First-principles data

| Formula | Space group | Case | Theory | Formation energy from the elements [eV atom⁻¹] | experiment |
|---|---|---|---|---|---|
| Ba3Cu2Sc2O5Se2 | I4/mmm | - | r2SCAN+rVV10 | -2.68 | - |
| Cs3TaTe4 | P-421c | - | DFT-r2SCAN | -1.02 | - |
| β-SnSe | Cmcm | - | vdW-DF-cx | -0.45 | formation enthalpy -94.5 kJ/mol (β, 298 K) |
| Os2SbS3 | C2/m | - | DFT-r2SCAN | -0.34 | - |
| ZnMn4S5 | R3m | - | r2SCAN+rVV10 | -1.07 | - |
| Ca2Rh2In | C2/c | - | DFT-r2SCAN | -0.56 | - |
| LaMgIrIn3 | Cmcm | - | DFT-r2SCAN | -0.52 | - |
| H3B7O9 | R3 | - | DFT-PBE | -1.85 | - |
| Ag2CO3 | P1 | - | PBE+D3 | -0.70 | Ag2CO3 (P21/m): formation enthalpy -505.8 kJ/mol (298 K) |
| UNiSi | Pnma | without spin polarization | DFT-r2SCAN | -0.37 | - |
| K2PtCl4 | P4/mmm | - | r2SCAN+rVV10 | -1.61 | formation enthalpy -1059 kJ/mol, or -1.568 eV/atom (tetragonal) |
| LiSiBO4 | I-4 | - | r2SCAN+D4 | -2.80 | - |